According to CCSD(T)//ωB97X-D3(BJ), the reaction PHF2(g) + e⁻ → PHF⁺(g) + F(g) + 2e⁻ (remark: not checked against measurements) has a thermochemical threshold energy at 0 K of 14.52 eV.
According to ωB97M-V//ωB97X-D3(BJ), the gas-phase dissociative electron attachment e⁻ + ZrH3Cl → ZrH3⁻ + Cl (remark: not checked against measurements; a ground state's spin is unsure) has a thermochemical threshold energy at 0 K of 4.55 eV.
At the r2SCAN-D4//ωB97X-D3(BJ) level, the electron-induced breakup of a free Cr(OH) molecule into atomic chromium, the OH⁺ cation and 2 outgoing electrons (remark: not checked against measurements) shows a thermochemical threshold energy at 0 K of 16.61 eV.
At the ωB97M-V//ωB97X-D3(BJ) level, gas-phase dissociative attachment (e + CF3SF5 → CF3 + SF5⁻) (parent molecule: trifluoromethylsulfur pentafluoride) (remark: not checked against measurements) shows a thermochemical threshold energy at 0 K of -1.30 eV.